triclinic KCo(CO₃)(PO₄) (space group P1̄) by r2SCAN+U shifted to the HSE06 gap → calculated blueshift of the absorption onset from the bandgap 0.09 eV, photon energy at which the direct absorption coefficient reaches 10 μm⁻¹ 2.69 eV, direct contribution to the absorption coefficient at 589 nm 0.00 per μm, ideal solar cell efficiency for a 0.5 μm thick absorber with direct absorption only 11.0 %
RbPdVS4 (space group I4/mcm) by r2SCAN+rVV10 shifted to the HSE06 gap → calculated blueshift of the absorption onset from the bandgap 0.52 eV, photon energy at which the direct absorption coefficient reaches 10 μm⁻¹ 2.81 eV, direct contribution to the absorption coefficient at 589 nm 0.00 per μm, ideal solar cell efficiency for a 0.5 μm thick absorber with direct absorption only 8.4 %
KAg3O2 (space group Ibam) by r2SCAN shifted to the HSE06 gap → calculated blueshift of the absorption onset from the bandgap 0.89 eV, photon energy at which the direct absorption coefficient reaches 10 μm⁻¹ 3.42 eV, direct contribution to the absorption coefficient at 589 nm 0.24 per μm, ideal solar cell efficiency for a 0.5 μm thick absorber with direct absorption only 10.1 %
RaCeN2 (space group P63/mmc) by r2SCAN shifted to the HSE06 gap → calculated blueshift of the absorption onset from the bandgap 0.27 eV, photon energy at which the direct absorption coefficient reaches 10 μm⁻¹ 2.17 eV, direct contribution to the absorption coefficient at 589 nm 6.0 per μm, ideal solar cell efficiency for a 0.5 μm thick absorber with direct absorption only 23.2 %